First-principles data

crystal & symmetry & method & result \\
\hline
HfCuAl & P-6m2 & r2SCAN meta-GGA & unscreened intraband plasma energy 4.29 eV; minimum Drude plasma frequency over polarization directions 4.06 eV; lowest-energy plasmon 15.61 eV; plasmonic quality factor −ε_1/ε_2 at 633 nm 0.08; fraction of incident sunlight absorbed by an opaque specimen 47 %; VLT (10 nm film) 33 % \\
Ba3Ir2Si4 & C2/m & r2SCAN meta-GGA & unscreened intraband plasma energy 2.69 eV; minimum Drude plasma frequency over polarization directions 1.68 eV; lowest-energy plasmon 12.30 eV; fraction of incident sunlight absorbed by an opaque specimen 54 %; VLT (10 nm film) 50 %; spectral width of the hyperbolic regime 0.00 eV \\
Y4As3Te & P6_3/mmc & r2SCAN+rVV10 & unscreened intraband plasma energy 2.81 eV; minimum Drude plasma frequency over polarization directions 1.20 eV; lowest-energy plasmon 16.30 eV; threshold photon energy ħω_ib for interband absorption 0.46 eV; fraction of incident sunlight absorbed by an opaque specimen 64 %; VLT (10 nm film) 49 % \\
PtCu5Zn6 & Immm & r2SCAN meta-GGA & unscreened intraband plasma energy 7.31 eV; minimum Drude plasma frequency over polarization directions 6.69 eV; lowest-energy plasmon 13.56 eV; plasmonic quality factor −ε_1/ε_2 at 633 nm 4.2; fraction of incident sunlight absorbed by an opaque specimen 19 %; VLT (10 nm film) 54 % \\
Zr6TaZn5 & Immm & r2SCAN meta-GGA & unscreened intraband plasma energy 2.58 eV; minimum Drude plasma frequency over polarization directions 2.52 eV; lowest-energy plasmon 15.69 eV; fraction of incident sunlight absorbed by an opaque specimen 44 %; VLT (10 nm film) 19 %; spectral width of the hyperbolic regime 0.00 eV \\
In2Nb3Se4S2 & P-6m2 & r2SCAN+rVV10 & unscreened intraband plasma energy 2.02 eV; minimum Drude plasma frequency over polarization directions 1.12 eV; lowest-energy plasmon 19.61 eV; fraction of incident sunlight absorbed by an opaque specimen 60 %; VLT (10 nm film) 32 %; spectral width of the hyperbolic regime 0.00 eV \\
BaNi2Ga2 & Fddd & r2SCAN meta-GGA & unscreened intraband plasma energy 3.43 eV; minimum Drude plasma frequency over polarization directions 3.37 eV; lowest-energy plasmon 11.44 eV; plasmonic quality factor −ε_1/ε_2 at 633 nm 0.50; fraction of incident sunlight absorbed by an opaque specimen 42 %; VLT (10 nm film) 42 % \\
Ag4Al3 & P-1 & r2SCAN meta-GGA & unscreened intraband plasma energy 6.70 eV; minimum Drude plasma frequency over polarization directions 6.10 eV; lowest-energy plasmon 11.25 eV; plasmonic quality factor −ε_1/ε_2 at 633 nm 0.85; fraction of incident sunlight absorbed by an opaque specimen 25 %; VLT (10 nm film) 20 % \\
La2CoP & Amm2 & r2SCAN meta-GGA & unscreened intraband plasma energy 2.35 eV; minimum Drude plasma frequency over polarization directions 1.44 eV; lowest-energy plasmon 13.31 eV; fraction of incident sunlight absorbed by an opaque specimen 49 %; VLT (10 nm film) 33 %; spectral width of the hyperbolic regime 0.00 eV \\
Mg3Pd2Ga & P4/mmm & r2SCAN meta-GGA & unscreened intraband plasma energy 7.06 eV; minimum Drude plasma frequency over polarization directions 6.58 eV; lowest-energy plasmon 9.69 eV; plasmonic quality factor −ε_1/ε_2 at 633 nm 0.90; fraction of incident sunlight absorbed by an opaque specimen 21 %; VLT (10 nm film) 27 % \\
ZrNbSe4 & P2/m & r2SCAN+rVV10 & unscreened intraband plasma energy 3.20 eV; minimum Drude plasma frequency over polarization directions 1.15 eV; lowest-energy plasmon 19.71 eV; fraction of incident sunlight absorbed by an opaque specimen 62 %; VLT (10 nm film) 51 %; spectral width of the hyperbolic regime 0.35 eV \\
Zr3Rh2IrZn3 & P-62m & r2SCAN meta-GGA & unscreened intraband plasma energy 3.36 eV; minimum Drude plasma frequency over polarization directions 2.78 eV; lowest-energy plasmon 14.87 eV; fraction of incident sunlight absorbed by an opaque specimen 41 %; VLT (10 nm film) 24 %; spectral width of the hyperbolic regime 0.00 eV \\
Sc2GeSi & P21/m & r2SCAN meta-GGA & unscreened intraband plasma energy 3.88 eV; minimum Drude plasma frequency over polarization directions 2.16 eV; lowest-energy plasmon 16.20 eV; fraction of incident sunlight absorbed by an opaque specimen 51 %; VLT (10 nm film) 32 %; spectral width of the hyperbolic regime 0.31 eV \\
BaMg3Au & P2_1/m & r2SCAN meta-GGA & unscreened intraband plasma energy 3.79 eV; minimum Drude plasma frequency over polarization directions 3.56 eV; lowest-energy plasmon 8.93 eV; plasmonic quality factor −ε_1/ε_2 at 633 nm 0.89; fraction of incident sunlight absorbed by an opaque specimen 29 %; VLT (10 nm film) 31 % \\
Sr2Rh3CuAs4 & P-4m2 & r2SCAN meta-GGA & unscreened intraband plasma energy 4.30 eV; minimum Drude plasma frequency over polarization directions 2.93 eV; lowest-energy plasmon 15.74 eV; plasmonic quality factor −ε_1/ε_2 at 633 nm 0.67; fraction of incident sunlight absorbed by an opaque specimen 41 %; VLT (10 nm film) 48 % \\
Ru2Rh6Pt & C2/m & r2SCAN meta-GGA & unscreened intraband plasma energy 6.51 eV; minimum Drude plasma frequency over polarization directions 5.97 eV; lowest-energy plasmon 9.16 eV; plasmonic quality factor −ε_1/ε_2 at 633 nm 0.97; fraction of incident sunlight absorbed by an opaque specimen 17 %; VLT (10 nm film) 9 % \\
SrY2Pd3 & P4/mmm & r2SCAN meta-GGA & unscreened intraband plasma energy 5.27 eV; minimum Drude plasma frequency over polarization directions 4.92 eV; lowest-energy plasmon 10.77 eV; plasmonic quality factor −ε_1/ε_2 at 633 nm 0.67; fraction of incident sunlight absorbed by an opaque specimen 41 %; VLT (10 nm film) 44 % \\
Mg2NbIr3 & Cmmm & r2SCAN meta-GGA & unscreened intraband plasma energy 2.60 eV; minimum Drude plasma frequency over polarization directions 1.69 eV; lowest-energy plasmon 18.26 eV; fraction of incident sunlight absorbed by an opaque specimen 45 %; VLT (10 nm film) 21 %; spectral width of the hyperbolic regime 0.00 eV \\
ScMgAl2 & Cmcm & r2SCAN meta-GGA & unscreened intraband plasma energy 4.35 eV; minimum Drude plasma frequency over polarization directions 4.16 eV; lowest-energy plasmon 14.22 eV; fraction of incident sunlight absorbed by an opaque specimen 40 %; VLT (10 nm film) 18 %; spectral width of the hyperbolic regime 0.00 eV \\
Sr4IrGa3 & Pmm2 & r2SCAN meta-GGA & unscreened intraband plasma energy 2.57 eV; minimum Drude plasma frequency over polarization directions 2.01 eV; lowest-energy plasmon 10.56 eV; fraction of incident sunlight absorbed by an opaque specimen 49 %; VLT (10 nm film) 37 %; spectral width of the hyperbolic regime 0.00 eV \\
Y2ZrAu6 & C2/m & r2SCAN meta-GGA & unscreened intraband plasma energy 3.18 eV; minimum Drude plasma frequency over polarization directions 2.78 eV; lowest-energy plasmon 11.45 eV; fraction of incident sunlight absorbed by an opaque specimen 46 %; VLT (10 nm film) 31 %; spectral width of the hyperbolic regime 0.00 eV \\
Ba2Pd3Ga4Ge & P-4m2 & r2SCAN meta-GGA & unscreened intraband plasma energy 3.81 eV; minimum Drude plasma frequency over polarization directions 1.93 eV; lowest-energy plasmon 11.83 eV; plasmonic quality factor −ε_1/ε_2 at 633 nm 0.66; fraction of incident sunlight absorbed by an opaque specimen 35 %; VLT (10 nm film) 31 % \\
YMgZnIn & F-43m & r2SCAN meta-GGA & unscreened intraband plasma energy 4.22 eV; lowest-energy plasmon 12.15 eV; fraction of incident sunlight absorbed by an opaque specimen 36 %; VLT (10 nm film) 15 %; mean imaginary part of the interband dielectric function from 800 to 2500 nm 50 \\
Y8P3OSe4 & R-3m & r2SCAN meta-GGA & unscreened intraband plasma energy 3.26 eV; minimum Drude plasma frequency over polarization directions 2.61 eV; lowest-energy plasmon 16.69 eV; plasmonic quality factor −ε_1/ε_2 at 633 nm 0.20; fraction of incident sunlight absorbed by an opaque specimen 54 %; VLT (10 nm film) 73 % \\
Ti2CoRh & P4/mmm & r2SCAN meta-GGA & unscreened intraband plasma energy 3.57 eV; minimum Drude plasma frequency over polarization directions 2.51 eV; lowest-energy plasmon 13.92 eV; fraction of incident sunlight absorbed by an opaque specimen 45 %; VLT (10 nm film) 27 %; spectral width of the hyperbolic regime 0.00 eV \\
VMnNi6 & P4/mmm & r2SCAN meta-GGA & unscreened intraband plasma energy 3.02 eV; minimum Drude plasma frequency over polarization directions 2.48 eV; lowest-energy plasmon 10.83 eV; plasmonic quality factor −ε_1/ε_2 at 633 nm 0.23; fraction of incident sunlight absorbed by an opaque specimen 32 %; VLT (10 nm film) 11 % \\
Hf2PtAu3 & P4mm & r2SCAN meta-GGA & unscreened intraband plasma energy 3.60 eV; minimum Drude plasma frequency over polarization directions 1.38 eV; lowest-energy plasmon 11.19 eV; fraction of incident sunlight absorbed by an opaque specimen 54 %; VLT (10 nm film) 25 %; spectral width of the hyperbolic regime 0.20 eV \\
Rh3Bi2As & Cmc21 & r2SCAN meta-GGA & unscreened intraband plasma energy 2.28 eV; minimum Drude plasma frequency over polarization directions 1.98 eV; lowest-energy plasmon 18.03 eV; fraction of incident sunlight absorbed by an opaque specimen 43 %; VLT (10 nm film) 20 %; spectral width of the hyperbolic regime 0.00 eV \\
FeCu3 & P-6m2 & r2SCAN meta-GGA & unscreened intraband plasma energy 7.05 eV; minimum Drude plasma frequency over polarization directions 6.47 eV; lowest-energy plasmon 13.33 eV; plasmonic quality factor −ε_1/ε_2 at 633 nm 0.51; fraction of incident sunlight absorbed by an opaque specimen 30 %; VLT (10 nm film) 28 % \\
BiSc4N2S & P-6m2 & r2SCAN meta-GGA & unscreened intraband plasma energy 3.85 eV; minimum Drude plasma frequency over polarization directions 1.69 eV; lowest-energy plasmon 14.95 eV; plasmonic quality factor −ε_1/ε_2 at 633 nm 0.24; fraction of incident sunlight absorbed by an opaque specimen 45 %; VLT (10 nm film) 47 % \\
ZrTa & P4/nmm & r2SCAN meta-GGA & unscreened intraband plasma energy 5.57 eV; minimum Drude plasma frequency over polarization directions 4.37 eV; lowest-energy plasmon 18.97 eV; plasmonic quality factor −ε_1/ε_2 at 633 nm 0.67; fraction of incident sunlight absorbed by an opaque specimen 34 %; VLT (10 nm film) 32 % \\
PaCrAl & C2/m & r2SCAN meta-GGA & unscreened intraband plasma energy 3.09 eV; minimum Drude plasma frequency over polarization directions 2.35 eV; lowest-energy plasmon 17.16 eV; fraction of incident sunlight absorbed by an opaque specimen 41 %; VLT (10 nm film) 17 %; spectral width of the hyperbolic regime 0.00 eV \\